Relaxed structures from a DFT study of interstitial H near the interface of Si2N2O on Si(001)

They can include metastable forms and reference structures, such as a clean host or a free molecule. Learned potentials proposed many of the starting structures, and made any amorphous part.

A periodic cell (H17N100O50Si322, charge -1), relaxed in HSE06:
489
Lattice="11.5491 11.5491 0 -11.5491 11.5491 0 -0.0578 0.2343 28.0609" pbc="T T T"
O -4.203 7.502 0.091
O 7.333 7.457 0.104
N -0.185 11.767 0.133
N -0.224 0.232 0.187
N -8.063 14.849 0.363
N 3.507 14.882 0.375
Si -4.824 11.509 0.639
Si -2.043 3.908 0.735
Si 6.537 11.482 0.683
Si -2.043 15.437 0.726
Si 5.871 7.573 0.877
Si -5.663 7.651 0.87
Si 1.359 7.751 0.914
Si -1.804 11.625 0.927
Si -10.162 11.883 0.92
Si 1.4 11.879 0.884
Si 1.356 19.314 0.915
Si -1.076 7.803 1.02
Si 9.7 11.65 0.995
Si -6.466 15.116 0.986
Si 5.101 15.242 0.957
Si -1.082 19.345 1.024
Si 2.078 4.004 1.147
Si 2.079 15.571 1.146
H -6.837 11.987 1.892
Si 1.893 9.802 2.041
Si -1.928 5.864 2.101
Si 5.953 9.617 2.095
Si -5.603 9.674 2.068
Si -9.649 9.807 2.05
Si -5.844 13.18 2.102
Si 5.797 13.345 2.134
Si -1.935 17.398 2.098
Si 5.576 5.631 2.211
Si -2.078 13.568 2.226
Si 5.584 17.271 2.194
Si -2.038 2.062 2.266
Si -1.796 9.684 2.254
Si -1.795 21.225 2.268
Si 1.668 2.096 2.449
Si 1.924 5.969 2.373
Si 1.648 13.635 2.409
Si 1.915 17.53 2.374
Si -7.633 9.794 3.367
Si 3.892 9.768 3.381
Si -3.914 5.815 3.46
Si 3.782 13.477 3.494
Si -3.918 17.335 3.465
Si -0.075 5.777 3.609
Si -3.788 9.614 3.551
Si 7.775 9.609 3.574
Si 0.085 9.749 3.618
Si -4.005 13.494 3.558
Si 7.61 13.538 3.605
Si -7.788 13.658 3.588
Si -0.083 17.323 3.607
Si 0.092 21.299 3.626
Si -0.208 2.051 3.75
Si 3.819 5.943 3.715
Si -0.234 13.586 3.723
Si 3.822 17.507 3.697
Si -3.895 3.94 4.908
Si -3.876 7.713 4.913
Si -0.025 7.769 4.922
Si -7.703 7.935 4.919
Si 3.854 7.916 4.92
Si -3.865 11.571 4.907
Si 3.816 11.604 4.889
Si 7.689 11.576 4.915
Si -7.734 11.675 4.857
Si -3.919 15.445 4.896
Si 3.815 15.45 4.867
Si -3.878 19.241 4.917
Si -0.025 19.316 4.924
Si -0.041 0.084 5.018
Si 3.755 3.971 4.996
Si -0.05 11.63 5.009
Si -0.1 15.485 5.045
Si -0.09 3.954 5.066
Si -5.814 11.627 6.246
Si -2.026 3.943 6.346
Si -5.796 7.814 6.296
Si -1.958 7.754 6.299
Si 1.911 7.797 6.281
Si 5.757 7.808 6.303
Si -9.619 11.636 6.287
Si -1.986 11.595 6.328
Si 1.911 11.629 6.296
Si 5.746 11.617 6.258
Si 9.572 11.596 6.336
Si 1.906 15.448 6.265
Si -5.828 15.505 6.278
Si -2.039 15.479 6.331
Si 5.723 15.495 6.252
Si -1.957 19.298 6.3
Si 1.913 19.34 6.28
Si 1.867 3.947 6.353
Si -5.8 13.565 7.614
Si 5.749 13.566 7.61
Si 1.918 17.379 7.612
Si 5.72 17.403 7.635
Si 1.905 2.004 7.663
Si -1.979 5.85 7.697
Si 1.895 5.869 7.666
Si 5.726 5.856 7.655
Si -9.663 9.714 7.652
Si -5.803 9.739 7.656
Si -1.984 9.682 7.685
Si 1.883 9.71 7.659
Si 5.751 9.73 7.666
Si 9.566 9.677 7.686
Si -1.98 13.543 7.664
Si 9.571 13.547 7.669
Si 1.911 13.554 7.651
Si -1.979 17.385 7.687
Si -0.033 2.004 9.005
Si -3.917 5.843 9.029
Si -0.025 5.827 9.018
Si 3.808 5.831 9.025
Si -7.733 9.723 9.015
Si -3.907 9.731 9.048
Si -0.034 9.7 9.024
Si 3.817 9.723 9.019
Si -7.714 13.579 8.997
Si -3.903 13.561 9.014
Si -0.031 13.556 8.994
Si 3.836 13.578 8.993
Si 7.646 13.562 9.014
Si -3.908 17.395 9.037
Si -0.008 17.351 8.982
Si 3.806 17.372 9.009
Si -0.029 21.247 9.02
Si 7.648 9.728 9.055
Si -0.018 7.744 10.344
Si 3.815 7.767 10.338
Si -0.006 19.276 10.318
Si 3.812 19.312 10.326
Si -0.031 0.097 10.368
Si -0.019 3.906 10.405
Si -3.918 7.776 10.357
Si 7.639 7.775 10.365
Si -7.723 11.681 10.365
Si -3.899 11.674 10.407
Si -0.027 11.651 10.364
Si 3.828 11.682 10.365
Si 7.65 11.674 10.408
Si -7.743 15.461 10.419
Si -3.896 15.457 10.414
Si -0.017 15.452 10.399
Si 3.806 15.461 10.414
Si 7.651 15.459 10.412
Si -1.956 7.744 11.647
Si -1.941 19.286 11.638
Si -5.843 7.734 11.702
Si 5.713 7.737 11.71
Si 1.907 7.768 11.698
Si -9.646 11.716 11.721
Si -1.945 11.662 11.726
Si 1.904 11.719 11.721
Si 9.603 11.659 11.73
Si 1.907 19.312 11.689
Si -1.95 3.898 11.766
Si 1.884 3.904 11.816
Si -5.832 11.683 11.77
Si 5.718 11.683 11.772
Si -5.824 15.438 11.79
Si -1.947 15.447 11.764
Si 5.723 15.437 11.789
Si 1.885 15.452 11.813
Si -9.651 9.745 12.95
Si -5.863 9.683 12.984
Si -1.934 9.668 12.954
Si 5.691 9.685 12.991
Si 1.902 9.751 12.954
Si -1.929 21.21 12.951
Si -1.983 5.867 13.059
Si 1.914 5.878 13.114
Si -5.81 17.373 13.111
Si -1.979 17.415 13.058
Si 1.915 17.426 13.111
Si 5.737 17.374 13.107
Si -1.902 1.985 13.179
Si -1.9 13.536 13.178
Si -9.668 13.547 13.26
Si 1.882 13.55 13.261
Si -5.837 13.565 13.251
Si 5.712 13.565 13.252
Si 7.664 9.549 14.207
Si -3.892 9.552 14.201
Si -7.785 9.7 14.335
Si 3.768 9.702 14.34
Si -0.003 9.832 14.277
Si -0.004 21.38 14.279
Si -0.062 5.996 14.387
Si -0.061 17.546 14.387
Si -3.884 5.785 14.461
Si 3.845 5.806 14.505
Si -3.825 13.495 14.523
Si 7.723 13.492 14.524
Si -3.88 17.335 14.463
Si 3.846 17.356 14.504
Si -0.04 2.041 14.688
Si -7.766 13.535 14.702
Si 3.783 13.537 14.706
Si -0.038 13.592 14.689
Si -3.898 11.373 15.589
Si 7.655 11.371 15.595
Si -3.952 7.758 15.724
Si 3.775 7.807 15.719
Si -0.021 8.002 15.662
Si -3.951 19.305 15.731
Si 3.772 19.357 15.717
Si -0.024 19.552 15.666
Si -0.001 4.191 15.844
Si -0.001 15.745 15.846
Si -3.742 3.897 15.891
Si -7.758 11.441 15.905
Si 3.795 11.442 15.911
Si -0.109 11.496 15.941
Si -3.74 15.448 15.895
Si -0.111 23.044 15.943
Si 3.804 4.004 16.076
Si 3.808 15.556 16.079
Si -1.995 8.23 16.897
Si -5.71 10.691 16.89
Si 5.843 10.69 16.898
Si -1.996 19.778 16.91
Si 1.853 7.864 17.08
Si -5.897 8.177 17.053
Si 5.651 8.176 17.059
Si 1.85 19.417 17.081
Si -2.185 11.123 17.152
Si 9.366 11.123 17.164
Si -5.658 15.219 17.223
Si 5.896 15.214 17.228
Si -1.824 4.429 17.299
Si 1.8 4.637 17.32
Si -9.721 11.104 17.261
Si 1.83 11.102 17.263
Si -1.822 15.983 17.307
Si 1.801 16.195 17.32
N 1.693 6.297 18.021
N 1.909 9.442 17.98
N -2.446 9.595 18.036
N 9.101 9.595 18.047
O -2.263 12.558 17.988
O 9.291 12.552 18.009
N 1.686 17.854 18.024
N 1.905 20.995 17.98
H -1.508 3.361 18.267
N -5.466 13.743 18.253
N 6.093 13.74 18.262
H -1.497 14.912 18.269
Si -1.776 6.587 18.445
O -6.219 7.256 18.414
O 5.325 7.257 18.422
O 1.497 3.493 18.478
O 1.505 15.046 18.474
Si -1.777 18.14 18.462
N -9.608 12.204 18.609
N 1.945 12.205 18.61
N -5.245 16.237 18.62
N 6.314 16.235 18.622
Si -5.394 12.047 18.718
Si 6.16 12.043 18.731
N -3.284 7.159 19.073
N -3.283 18.713 19.091
Si 1.734 2.204 19.42
Si 5.501 5.972 19.421
Si 1.743 13.757 19.416
Si 5.509 17.523 19.416
Si -3.239 8.852 19.462
Si 8.307 8.857 19.477
Si -2.697 13.012 19.47
Si 8.854 13.003 19.491
Si -4.908 14.807 19.498
Si 6.65 14.807 19.505
N -0.52 7.033 19.624
N -6.685 11.214 19.602
N 4.867 11.212 19.611
N -0.524 18.593 19.644
Si 1.124 6.545 19.675
Si 1.67 9.443 19.686
Si -8.228 11.888 19.713
Si 3.324 11.888 19.714
Si 1.121 18.105 19.68
Si 1.663 21.001 19.686
H -3.636 6.682 19.896
O -4.72 9.395 19.922
O 6.825 9.393 19.934
N -4.048 12.033 19.858
N 7.501 12.028 19.88
H -3.642 18.233 19.91
N 4.11 5.127 19.996
O 0.095 9.638 20.034
N -8.174 13.597 19.963
N 3.383 13.599 19.962
N -3.304 14.568 19.951
N 8.25 14.562 19.967
N 4.115 16.681 19.987
O 0.087 21.199 20.032
N 2.12 7.896 20.333
N 2.114 19.457 20.336
O -1.413 12.732 20.416
O 10.126 12.713 20.448
N -9.017 10.621 20.609
N 2.538 10.615 20.607
Si -0.693 8.38 20.708
Si -6.022 10.017 20.746
Si -7.427 14.958 20.661
Si 4.127 14.964 20.656
Si -0.698 19.948 20.722
N 1.345 5.305 20.781
O -5.279 6.475 20.822
Si 5.523 10.013 20.757
O -5.836 14.664 20.837
O 5.717 14.671 20.84
N 1.352 16.862 20.778
O -5.283 18.018 20.827
N 0.811 2.484 20.933
N -2.309 8.778 20.922
N 0.822 14.045 20.925
N -2.314 20.347 20.941
Si 3.001 5.466 21.241
Si 3.009 17.025 21.234
N -6.809 8.596 21.426
N 4.739 8.588 21.437
Si -0.697 2.058 21.594
Si -4.041 11.882 21.573
Si 7.501 11.883 21.596
Si -0.692 13.623 21.567
Si -3.107 3.255 21.683
Si -3.105 14.807 21.665
O -1.498 3.484 21.786
Si 1.345 3.892 21.788
Si 3.087 8.121 21.803
O -1.496 15.046 21.762
Si 1.354 15.451 21.786
Si 3.089 19.684 21.799
N 3.061 3.873 21.875
N 3.07 15.433 21.87
N -5.506 11.14 21.983
N 6.035 11.136 21.997
H -3.846 4.429 22.126
Si 5.911 7.441 22.111
Si -5.634 7.452 22.102
H -3.847 15.975 22.118
O -0.024 8.144 22.17
O -0.032 19.738 22.19
Si -9.116 10.774 22.285
Si 2.436 10.765 22.283
N -2.813 10.971 22.297
N 8.715 10.974 22.346
N 3.074 6.573 22.512
Si -2.85 9.288 22.459
Si 8.688 9.291 22.485
N -3.486 13.31 22.463
N 8.048 13.313 22.489
N 3.079 18.135 22.504
N -4.366 8.471 22.73
N 7.178 8.46 22.746
O -7.919 11.717 22.721
O 3.625 11.713 22.731
O -10.459 11.429 22.84
O 1.099 11.431 22.833
N 2.59 9.243 22.984
N -8.952 9.252 22.987
N -0.789 1.411 23.213
Si -6.401 11.872 23.221
Si 5.14 11.874 23.23
N -0.773 12.97 23.181
N 0.805 4.243 23.435
Si -2.379 12.254 23.367
Si 9.145 12.261 23.414
N -6.378 13.582 23.388
N 5.174 13.585 23.387
H -5.5 14.077 23.442
H 6.053 14.079 23.415
N 0.809 15.817 23.43
N -6.158 6.399 23.469
N 5.386 6.38 23.475
H -4.73 8.79 23.627
H 6.811 8.77 23.645
Si -0.449 8.046 23.731
Si -0.456 19.624 23.752
Si 0.82 1.079 23.898
O -3.6 6.043 23.872
N -1.798 9.116 23.882
Si 0.836 12.648 23.868
N 2.211 13.699 23.943
O -3.609 17.576 23.881
N -1.817 20.679 23.922
Si 3.779 5.96 23.993
N -1.021 6.478 23.95
N -9.344 13.666 23.97
Si 3.783 17.535 23.988
N -1.024 18.052 23.95
Si -7.671 14.138 24.323
Si 3.879 14.168 24.3
N 3.497 4.303 24.444
Si -0.234 5.08 24.426
N 3.501 15.878 24.436
Si -0.231 16.654 24.42
Si -5.017 5.987 24.625
Si 2.186 9.332 24.641
Si -5.026 17.52 24.637
Si 2.194 20.899 24.643
Si 1.892 3.674 24.679
Si 1.896 15.247 24.674
Si -2.342 5.927 24.838
N 0.879 8.183 24.831
N -6.116 11.354 24.811
N 5.41 11.363 24.828
Si -2.343 17.487 24.836
N 0.876 19.761 24.844
H -9.782 10.687 24.932
H 1.746 10.663 24.937
N -2.981 11.562 24.855
N 8.529 11.574 24.914
N -1.676 4.341 25.029
N -1.666 15.91 25.021
H -6.29 10.408 25.119
H 5.202 10.425 25.14
Si -2.301 10.035 25.252
Si 9.211 10.041 25.292
O -5.028 16.047 25.301
O 6.542 16.051 25.272
N 3.206 6.778 25.406
O 0.612 12.276 25.429
N 3.207 18.353 25.399
O -10.992 12.25 25.453
O -8.109 9.305 25.75
O 3.441 9.283 25.743
O -5.099 7.157 25.757
O 6.439 7.152 25.76
N 0.691 5.497 25.861
Si 1.51 6.961 25.87
N 0.695 17.066 25.859
Si 1.514 18.531 25.872
N -7.403 13.598 25.984
N 4.135 13.641 25.968
O -3.413 9.188 26.091
O 8.093 9.196 26.13
Si -6.084 12.514 26.077
Si 5.426 12.54 26.073
N -4.636 13.5 26.108
N 6.873 13.515 26.145
O -2.641 6.672 26.25
O -1.068 10.49 26.214
O -2.644 18.235 26.246
N 1.637 3.219 26.339
Si -3.232 12.524 26.306
N -1.705 13.299 26.263
N 9.798 13.286 26.339
N 1.65 14.792 26.338
O -1.136 22.042 26.296
Si 8.261 12.534 26.383
Si -1.767 14.982 26.444
Si -1.783 3.43 26.464
Si -0.536 12.03 26.508
Si -3.834 7.723 26.604
Si 10.981 12.026 26.562
Si -4.66 15.147 26.63
Si 6.884 15.177 26.622
Si -3.85 19.262 26.614
Si 3.536 7.93 26.656
Si 3.541 19.5 26.658
Si -8.606 13.955 27.153
Si 2.955 13.991 27.153
Si 0.809 4.401 27.262
Si 0.808 15.965 27.258
N -3.169 3.88 27.383
N 1.972 7.655 27.389
O -5.977 11.648 27.448
N -3.155 15.421 27.365
N 1.978 19.213 27.393
O 5.452 11.68 27.465
O 5.8 15.76 27.624
N -0.755 3.984 27.706
O -6.846 8.003 27.735
O 4.693 7.984 27.746
H -1.535 8.168 27.668
N -0.747 15.528 27.7
O -5.741 15.669 27.665
H -1.552 19.719 27.676
O -9.163 12.545 27.79
O 2.435 12.568 27.797
N -3.271 11.756 27.877
N 8.137 11.843 28.016
